Simulation summary

At the LDA level, Ag₅In (space group Pmm2) shows a formation energy of -0.01 eV/atom.

According to PBE, KNaGeAs2 (space group Ima2) has a formation energy of -0.33 eV/atom.

According to PBEsol, TlInV₂O₆ (space group R-3) (ordering with R-3 symmetry, 100% of pairs unlike) has a formation energy of -1.61 eV/atom.

According to LDA, W4SSe7 (space group P3m1) (remark: doubtful: it includes the strain energy of another functional's geometry) has a formation energy of -0.65 eV/atom.

According to r2SCAN+rVV10, AlB₇P₈ (space group Fmm2) (remark: doubtful: it includes the strain energy of another functional's geometry) has a formation energy of 0.05 eV/atom.

According to PBE, CoFe (space group Imma) (started as Imma) has a formation energy of -0.04 eV/atom.

At the SevenNet-0 (machine-learned potential) level, ordered Ta₀.₅Nb₀.₅C (space group Fd-3m) shows a formation energy of -0.59 eV/atom.

At the WC level, Ti₂IrNiSi₂ (space group P2₁/m) (remark: doubtful: it includes the strain energy of another functional's geometry) shows a formation energy of -0.93 eV/atom.